Simulation summary

## β-Si$_{3}$N$_{4}$, Hf substitutional on Si, charge q = 0, n$_{def}$ = 1×10²⁰ cm⁻³
r2SCAN + T-matrix and Boltzmann transport results
remark: this method missed its lab check; this method makes the pure crystal's conductivity far too high
κ$_{L}$ (⊥ c, 300 K): 43.2 W/(m·K)
κ$_{ph}$(300 K) along c: 82.1 W/(m·K)

## 4H-SiC, Fe in an interstitial position, 4H structure, charge-neutral defects at 1e20 cm⁻³, 2 unpaired spins each
PBEsol (partly with r2SCAN force constants) + T-matrix and Boltzmann transport results
remark: the same calculation in r2SCAN missed its lab check; leaves out scattering by the defect's spin or reorientation; from a small supercell, whose images affect the defect strongly; rough, as its distortion may be an artifact of one k-point
κ$_{L}$ (⊥ c, 300 K): 156 W/(m·K)
κ$_{ph}$(300 K) along c: 141 W/(m·K)

## monoclinic Ga$_{2}$O$_{3}$, Ge substitutional on Ga, Ga(tet) site, charge state +1, excluding phonon-carrier scattering, isotropic average
r2SCAN + T-matrix and Boltzmann transport results
remark: this method missed its lab check on dopants that give free carriers; the defect's scattering is probably a little low
lattice thermal conductivity κ$_{L}$ (300 K, 1e17 defects/cm³): 18.7 W/(m·K)
lattice thermal conductivity at room temperature for a defect concentration of 1 × 10¹⁸ cm⁻³: 18.7 W/(m·K)
lattice thermal conductivity κ$_{l}$ (300 K, 1e19 defects/cm³): 18.7 W/(m·K)
phonon thermal conductivity at room temperature and a defect density of 1 × 10²⁰ cm⁻³: 18.1 W/(m·K)
phonon thermal conductivity at room temperature and a defect density of 1 × 10²¹ cm⁻³: 14.9 W/(m·K)

## zinc blende GaAs (No. 216), P in an interstitial position, q = +1, defect density 1×10²⁰ cm⁻³, without phonon-carrier scattering
r2SCAN + T-matrix and Boltzmann transport results
remark: this method missed its lab check on dopants that give free carriers; the defect's scattering is probably a little low
lattice thermal conductivity at room temperature with defect scattering from force-constant changes only (defect mass neglected): 17.3 W/(m·K)

## zinc-blende InAs (F-43m), B on As's site, charge -2, no free-carrier scattering, 1e20 defects/cm³
HSE06 (partly with r2SCAN force constants) + T-matrix and Boltzmann transport results
remark: the same calculation in r2SCAN missed its lab check on dopants that give free carriers; the defect's scattering is probably a little low
κ$_{L}$ (300 K, boundary MFP 20 nm): 2.96 W/(m·K)
κ$_{L}$ (300 K, boundary MFP 100 nm): 6.41 W/(m·K)
κ$_{L}$ (300 K, boundary MFP 1000 nm): 13.4 W/(m·K)

## C (Fd-3m), interstitial Zn, neutral, 1e20 defects/cm³
r2SCAN + T-matrix and Boltzmann transport results
remark: this method missed its lab check
lattice thermal conductivity at room temperature with defect scattering from force-constant changes only (defect mass neglected): 636 W/(m·K)

## ZnInGaO$_{4}$ (No. 160), Se substitutional on O, ordered structure, O site coordinated by 1 Ga and 3 Zn, neutral charge state, defect concentration 1×10²⁰ cm⁻³
HSE06 (partly with r2SCAN force constants) + T-matrix and Boltzmann transport results
remark: the same calculation in r2SCAN missed its lab check; the real, disordered material conducts heat much less well
κ$_{L}$ (⊥ c, 300 K): 21.0 W/(m·K)
κ$_{ph}$(300 K) along c: 16.4 W/(m·K)

## c-BAs, Sn substitutional on As, q = -1, defect density 1×10²⁰ cm⁻³, without phonon-carrier scattering
PBEsol (partly with r2SCAN force constants) + T-matrix and Boltzmann transport results
remark: the same calculation in r2SCAN missed its lab check on dopants that give free carriers
lattice thermal conductivity at room temperature with defect scattering from the mass difference only: 236 W/(m·K)
lattice thermal conductivity at room temperature with defect scattering from force-constant changes only: 426 W/(m·K)

## zinc-blende GaP (F-43m), C on Ga's site, charge -1, C relaxed off the site, no free-carrier scattering, 1e20 defects/cm³
HSE06 (partly with r2SCAN force constants) + T-matrix and Boltzmann transport results
remark: the same calculation in r2SCAN missed its lab check on dopants that give free carriers; the defect's scattering is probably a little low; from a small supercell, whose images affect the defect strongly
lattice thermal conductivity at room temperature with defect scattering from force-constant changes only: 44.0 W/(m·K)

## wurtzite GaN (P63mc), Cu on Ga's site, charge -1, 1 unpaired electron, no free-carrier scattering, 1e20 defects/cm³
HSE06 (partly with r2SCAN force constants) + T-matrix and Boltzmann transport results
remark: the same calculation in r2SCAN missed its lab check on dopants that give free carriers; the defect's scattering is probably a little low; leaves out scattering by the defect's spin or reorientation
κ$_{L}$ (⊥ c, 300 K): 76.8 W/(m·K)
κ$_{ph}$(300 K) along c: 79.2 W/(m·K)

## c-In$_{2}$O$_{3}$, Pd substitutional on In, In position of site symmetry S$_{6}$, defect charge +1, electron-phonon scattering not included
r2SCAN + T-matrix and Boltzmann transport results
remark: this method missed its lab check on dopants that give free carriers; the defect's scattering is probably a little low
lattice thermal conductivity κ$_{L}$ (300 K, 1e17 defects/cm³): 13.4 W/(m·K)
lattice thermal conductivity at room temperature for a defect concentration of 1 × 10¹⁸ cm⁻³: 13.4 W/(m·K)
lattice thermal conductivity κ$_{l}$ (300 K, 1e19 defects/cm³): 13.4 W/(m·K)
phonon thermal conductivity at room temperature and a defect density of 1 × 10²⁰ cm⁻³: 12.8 W/(m·K)
phonon thermal conductivity at room temperature and a defect density of 1 × 10²¹ cm⁻³: 9.76 W/(m·K)

## zinc blende BP (No. 216), Si substitutional on P, q = -1, defect density 1×10²⁰ cm⁻³, without phonon-carrier scattering
HSE06 (partly with r2SCAN force constants) + T-matrix and Boltzmann transport results
remark: the same calculation in r2SCAN missed its lab check on dopants that give free carriers; the change in the bonds probably reaches beyond the atoms calculated
lattice thermal conductivity at room temperature with defect scattering from the mass difference only: 528 W/(m·K)
lattice thermal conductivity at room temperature with defect scattering from force-constant changes only: 483 W/(m·K)